{"compound": "Si(nPr)Cl3 adsorbed on Ru(0001), with a quarter layer of O in hcp hollows (2×2)", "system": "coverage 0.99 per nm², intact", "method": "r²SCAN+rVV10", "remark": "at best metastable, as a reacted form is lower in r2SCAN+rVV10", "shortest bond from adsorbate Cl to surface Ru [Å]": 2.62, "largest change in d(Si–Cl) from the free to the adsorbed molecule [Å]": 0.066, "largest change in d(C–H) from the free to the adsorbed molecule [Å]": 0.024}